Calculated properties

perturbation theory (r2SCAN) predicts that Mg17HgSi9 in R3, no. 146 (temperature: 300, bands: hse06, carriers: holes, doping: 19) has an electronic contribution to the dielectric constant as entered in AMSET of 14.6.

r2SCAN gives Li2Mg2SiTe in R-3m, no. 166 a modulus of rigidity (G) of 33 GPa and a Young's modulus E of 79 GPa.

r2SCAN predicts that a CaGeN2(101) slab in I-42d, no. 122 has an E_surf of 1.6 J/m^2.

r2SCAN gives CaPr2YZn2 in P21/m a highest zone-centre vibrational wavenumber excluding the longitudinal-optical (LO) shift of 178 cm^-1, a wavenumber of the softest optical phonon of 50 cm^-1 and a ν(Ca) for oscillation in unison with its own images of 154 cm^-1.

r2SCAN predicts that V2GeC in P63/mmc, no. 194 has a current spin polarization (I_maj − I_min)/(I_maj + I_min) of 0.00 %, a ħω_p (minimum over directions) of 4.19 eV, a ħω_p (largest principal component) of 4.26 eV, a resistivity scaling figure of merit ρ_0 × λ of 11.5 10⁻¹⁶ Ω m², a resistivity–mean free path product along the most favorable axis of 10.8 10⁻¹⁶ Ω m² and a (ρλ)_max (worst axis) of 11.9 10⁻¹⁶ Ω m².

r2SCAN gives CaY3O2N2 in P4/mmm, no. 123 a compression modulus of 157 GPa.

PBEsol, with the gap widened to HSE06's predicts that chalcopyrite ZnGeN2 (carriers: electrons) has a high-frequency dielectric constant with the band gap corrected to the HSE06 value of 5.3 and a static dielectric constant with the band gap corrected to the HSE06 value of 10.0.

r2SCAN gives Be11Si7O22N2 in P1 a calculated energy band gap of 5.7 eV.

r2SCAN predicts that MgTa9MoGa in P3c1, no. 158 has a cell volume per atom of 18 Å^3/atom.

r2SCAN gives a LiBaYMg2Ag2Sb4(001) slab in P21/m, no. 11 (remark: may be polar) an E_surf of 0.4 J/m^2.

Boltzmann equation in r2SCAN+U gives SrVF5 in P21/c, no. 14 a wave-like tunneling fraction of the lattice thermal conductivity at 300 K from the Boltzmann transport equation with r2SCAN+U of 48.00 % and a mean relative phonon linewidth at 300 K (r2SCAN+U) of 4.7 %.

PBEsol predicts that LiAuGa in P63/mmc, no. 194 has a cell volume per atom of 16 Å^3/atom.